Simulation summary

According to r²SCAN+rVV10, Ag2CdSnS4 (Pmn21) has an elastic modulus c44 of 10.8 GPa, an elastic modulus c55 of 10.8 GPa and an elastic modulus c66 of 10.0 GPa.

At the r²SCAN+U level, NaCr3O8 (sodium chromium oxide) (C2/m) shows an elastic modulus c11 of 79.3 GPa, an elastic modulus c12 of 37.5 GPa, an elastic modulus c13 of 16.3 GPa, an elastic modulus c22 of 172 GPa, an elastic modulus c23 of 32.0 GPa and an elastic modulus c33 of 50.0 GPa.

At the DFT-r2SCAN level, YZr3 intermetallic (P63/mmc) shows an elastic modulus c11 of 133 GPa, an elastic modulus c12 of 47.0 GPa, an elastic modulus c13 of 46.2 GPa, an elastic modulus c33 of 148 GPa and an elastic modulus c44 of 36.2 GPa.

According to DFT-r2SCAN, Ti4MoBi2 intermetallic (I4/mcm) has an elastic modulus c11 of 138 GPa, an elastic modulus c12 of 43.4 GPa, an elastic modulus c13 of 52.7 GPa, an elastic modulus c33 of 140 GPa, an elastic modulus c44 of 33.6 GPa and an elastic modulus c66 of 52.3 GPa.

According to DFT-r2SCAN, NaCu(SO4)F (C2/c) has an elastic modulus c46 of -2.8 GPa.

According to r²SCAN+rVV10, C32H28F6N8O4Zn (P-1) has an elastic modulus c44 of 8.3 GPa, an elastic modulus c55 of 5.7 GPa, an elastic modulus c66 of 11.0 GPa, an elastic modulus c14 of 1.2 GPa, an elastic modulus c15 of -2.4 GPa and an elastic modulus c16 of -1.0 GPa.

At the DFT-r2SCAN level, Ti7Sn4 intermetallic (R-3m) shows an elastic modulus c11 of 175 GPa, an elastic modulus c12 of 60.0 GPa, an elastic modulus c13 of 58.9 GPa, an elastic modulus c33 of 238 GPa, an elastic modulus c44 of 34.4 GPa and an elastic modulus c14 of -18.0 GPa.

At the r²SCAN+U level, MgCrF4 (magnesium chromium fluoride) (C2/c) shows an elastic modulus c11 of 172 GPa, an elastic modulus c12 of 33.7 GPa, an elastic modulus c13 of 63.5 GPa, an elastic modulus c22 of 58.4 GPa, an elastic modulus c23 of 39.2 GPa and an elastic modulus c33 of 150 GPa.

At the DFT-r2SCAN level, BaRh2GaSn (I4mm) shows an elastic modulus c11 of 122 GPa, an elastic modulus c12 of 58.6 GPa, an elastic modulus c13 of 41.2 GPa, an elastic modulus c33 of 65.1 GPa, an elastic modulus c44 of 40.8 GPa and an elastic modulus c66 of 49.2 GPa.

At the DFT-r2SCAN level, VCrFe intermetallic (P4/nmm) shows an elastic modulus c11 of 283 GPa, an elastic modulus c12 of 55.8 GPa, an elastic modulus c13 of 55.7 GPa, an elastic modulus c33 of 291 GPa, an elastic modulus c44 of 90.7 GPa and an elastic modulus c66 of 98.9 GPa.

At the DFT-r2SCAN level, Sc2ZrFe intermetallic (Cmcm) shows an elastic modulus c11 of 128 GPa, an elastic modulus c12 of 56.9 GPa, an elastic modulus c13 of 45.2 GPa, an elastic modulus c22 of 112 GPa, an elastic modulus c23 of 56.5 GPa and an elastic modulus c33 of 115 GPa.

At the r²SCAN+rVV10 level, osmium trioxide difluoride (P21/c) shows an elastic modulus c11 of 40.2 GPa, an elastic modulus c12 of 7.9 GPa, an elastic modulus c13 of 19.2 GPa, an elastic modulus c22 of 48.6 GPa, an elastic modulus c23 of 16.4 GPa and an elastic modulus c33 of 39.8 GPa.

At the r²SCAN+U level, CuMn2CrO6 (copper manganese chromium oxide) (P1) shows an elastic modulus c45 of 3.1 GPa, an elastic modulus c46 of -9.8 GPa and an elastic modulus c56 of -1.5 GPa.

At the DFT-r2SCAN level, Mg2Ag2Ga3 (C2/m) shows an elastic modulus c46 of 5.3 GPa.

At the DFT-r2SCAN level, Y4B3C4 (P-1) shows an elastic modulus c11 of 176 GPa, an elastic modulus c12 of 60.8 GPa, an elastic modulus c13 of 30.3 GPa, an elastic modulus c22 of 253 GPa, an elastic modulus c23 of 49.7 GPa and an elastic modulus c33 of 238 GPa.

At the DFT-r2SCAN level, Y3Co2Cu intermetallic (P4/mmm) shows an elastic modulus c11 of 140 GPa, an elastic modulus c12 of 37.0 GPa, an elastic modulus c13 of 45.6 GPa, an elastic modulus c33 of 132 GPa, an elastic modulus c44 of 39.3 GPa and an elastic modulus c66 of 39.7 GPa.